Mg3In4Ga2 [C2/c]
functional: DFT (r2SCAN)
electrons per atom (filled shells, In 5s): 1.4
band centre from the Fermi level (filled shells, In 5s): -4.92 eV
electrons per atom (filled shells, In 5p): 2.2
band centre from the Fermi level (filled shells, In 5p): -3.25 eV
electrons per atom (filled shells, Ga 4s): 1.3
band centre from the Fermi level (filled shells, Ga 4s): -5.96 eV

BaIr4B4 [P42/n]
functional: DFT (r2SCAN)
states at the Fermi level: 0.48 per eV per atom

RbIn(PO4)(OH) [P43212]
functional: r2SCAN shifted to the HSE06 gap
onset of direct absorption at 1 per μm: 6.21 eV
theoretical onset above band gap: 0.79 eV
onset of direct absorption at 10 per μm: 6.97 eV
direct absorption at 589 nm: 0.00 per μm
efficiency of an ideal solar cell 0.5 μm thick by direct absorption: 0.0 %

HfTi2Ni4As4 [Pm]
functional: DFT (r2SCAN)
plasma frequency: 1.00 eV
rms Fermi velocity: 1.86 ×10⁵ m/s
resistivity times mean free path: 96.6 ×10⁻¹⁶ Ω m²
lowest plasma frequency: 0.76 eV
highest plasma frequency: 1.19 eV
resistivity times mean free path along best axis: 64.9 ×10⁻¹⁶ Ω m²

TlH2AsO4 [I-42d]
functional: DFT (r2SCAN)
distance to the next valence band: 0.22 eV

Ba4NiSbO8 [Cmmm]
functional: r2SCAN+U shifted to the HSE06 gap
refractive index at 589 nm (along a): 2.21
refractive index at 589 nm (along b): 2.81
refractive index at 589 nm (along c): 2.23

Sc2Ti4In3C3 [C2/c]
functional: DFT (r2SCAN)
formation energy: -0.7 eV/atom

CdTe (cadmium telluride) [I4/m]
functional: r2SCAN + SOC
r2SCAN gap with the coupling: 1.16 eV
lab value: CdTe (F-43m): band gap 1.45 eV (298 K)

Ti2Co3Zn [P4/mmm]
functional: DFT (r2SCAN)
formation energy: -0.3 eV/atom

Mg3FeAl8Si10O36 [C2]
functional: r2SCAN+U
mean Bader charge (Mg): 1.78 e
mean Bader charge (Fe): 1.52 e
mean Bader charge (Al): 2.58 e
mean Bader charge (Si): 3.35 e
mean Bader charge (O): -1.69 e

CsLiMnSe2 [I-4m2]
functional: r2SCAN+rVV10
magnetic moment: 0.0 μB/atom

K2Cu2Cl5 [Ima2]
functional: hybrid DFT (HSE06)
theoretical band gap: 0.0 eV